Task: estimate the rev-vdW-DF2//r2SCAN+rVV10 result for the reaction O-H* + GeH4 → O-GeH3* + H2 on SiO$_2$ (amorphous, dried, strained exposed Si, 1.4 free OH/nm²) (in-plane cell area 1.45 nm²) (remark: r2SCAN+rVV10 missed its lab check on barriers; one patch of a glass that a learned potential made; the slab has a lower form).
Answer: activation barrier (from the adsorbed state) 1.83 eV and transition-state energy (relative to the separated reactants) 1.55 eV

Q: What does r2SCAN+rVV10 give for the reaction In(CH3)3(g) → In(CH3)2* + CH3* (dissociative adsorption; In(CH3)2 goes to the P atom and CH3 to the In atom) at the two atoms of one dimer (bare In and bare P) on clean InP(001)-2×4 with mixed dimers (2.77 nm² cell) (remark: this method missed its lab check on barriers)?
A: The activation barrier (from the adsorbed state) is 0.24 eV, the transition-state energy (relative to the separated reactants) is -0.71 eV and the reverse barrier is 0.67 eV.

Q: What does rev-vdW-DF2 on r2SCAN+rVV10 geometries give for the reaction Si-H + H2O → Si-OH + H2 of one molecule with one Si-H bond in hydrogenated amorphous silicon, with 10% H (modelled as H12Si108) (at one 1.5 Å bond picked as typical, with the attacked Si bonded to 2 H and 2 Si, and the leaving H to 1 Si) (remark: barely checked against measurements; a learned potential made the glass; probably about 0.2 eV too low, to judge by coupled cluster on molecules)?
A: The activation barrier (from the molecule's lowest state beside the bond) is 1.24 eV.

Q: What does RPBE//r2SCAN+rVV10 give for the reaction Ge2H6(g) → Ge2H5* + H* (dissociative adsorption) at the two atoms of one dimer (bare Si and bare Si) on clean Si(001)-(2×1) surface (in-plane supercell area 2.36 nm²) (remark: r2SCAN+rVV10 missed its lab check on barriers)?
A: The activation barrier (from the adsorbed state) is 0.25 eV, the transition-state energy (relative to the separated reactants) is 0.31 eV, the reverse barrier is 2.14 eV and the overall barrier (largest rise from any state to a later one) is 0.31 eV.

Q: What does r2SCAN+rVV10 give for the reaction NH3(g) + H* → NH2* + H2(g) (exchange with a surface group; the two bonds swap partners) at a surface Si atom at a step's edge on H-passivated 4H-SiC(000$\bar{1}$) surface with bilayer steps (in-plane supercell area 2.62 nm²) (remark: not checked against measurements)?
A: The activation barrier (from the adsorbed state) is 2.56 eV, the transition-state energy (relative to the separated reactants) is 2.34 eV, the reverse barrier (from the adsorbed products) is 2.77 eV and the overall barrier (largest rise from any state to a later one, desorption included) is 2.56 eV.

Q: What does r2SCAN+rVV10 give for the reaction BH2* → BH* + H* (decomposition of an adsorbed fragment; the group's H moves to a surface Si atom that is three or more bonds from its site, and its B atom bonds to a surface Ge atom that is bonded to its site) at the two atoms of one dimer (Ge-BH2 and Ge-H) on otherwise uncovered silicon (001) surface with 2×1 periodicity (in-plane supercell area 2.36 nm²) (remark: this method missed its lab check on barriers; a state with two lone dangling bonds may have a lower, spin-polarized form; the surface rearranged as it relaxed)?
A: The activation barrier is 1.51 eV and the reverse barrier is 1.32 eV.

Q: What does r2SCAN+rVV10 give for the reaction AsH3(g) → AsH2* + H* (dissociative adsorption) at the two atoms of one dimer (bare Si and bare Si) on clean Si(001)-(2×1) with one As substituted at the closest like top-layer site that is not bonded to the reaction site (in-plane supercell area 2.36 nm²) (remark: this method missed its lab check on barriers; a lower path may exist; the adsorbed state is at another site)?
A: The activation barrier (from the adsorbed state) is 0.65 eV.

Task: estimate the RPBE//r2SCAN+rVV10 result for the etch step *Ti + *OH + HCl(g) → *Ti-Cl + H2O(g) (HCl turning OH into H2O; once the site has reacted with 1 HCl) on anatase TiO$_2$(101) without adsorbates (1.16 nm² slab cell) (remark: not checked against measurements; the barrier may be largely the molecule's release from another site).
Answer: activation barrier (from the adsorbed state) 0.49 eV, transition-state energy (relative to the separated reactants) 0.38 eV, reverse barrier (from the adsorbed products) 0.48 eV and overall barrier (largest rise from any state to a later one, desorption included) 0.49 eV